Computed values

SrMn2PN2 (space group P21)
functional: r2SCAN
partial DOS of Sr 4d states at EF per eV and Sr atom: 0.077
partial DOS of Mn 3d states at EF per eV and Mn atom: 0.37
partial DOS of P 3p states at EF per eV and P atom: 0.079
partial DOS of N 2p states at EF per eV and N atom: 0.075